{"compound": "hydroxylated monoclinic HfO2(001), with 7.6 bridging OH per nm²", "system": "reaction O-H* + AlEt3 → O-AlEt2* + C2H6 (first ligand exchange), 1.06 nm² cell", "method": "transition-state theory on HSE06-D3(BJ)//r²SCAN+rVV10", "remark": "r2SCAN+rVV10 missed its lab check on barriers", "log10 of the rate constant of crossing the barrier in s⁻¹ (from the adsorbed state, 100 °C)": 9.3, "log10 of the rate constant of crossing the barrier in s⁻¹ (from the adsorbed state, 200 °C)": 10.1, "log10 of the rate constant of crossing the barrier in s⁻¹ (from the adsorbed state, 300 °C)": 10.5, "log10 of the rate constant of crossing the barrier in s⁻¹ (from the adsorbed state, 400 °C)": 10.9}